Simulation summary

[r2SCAN meta-GGA] zinc-blende InP (F-43m), substitutional oxygen impurity at the phosphorus site, zero net charge, N↑ − N↓ = 1: distance of the oxygen atom from its nominal lattice position = 0.01 angstrom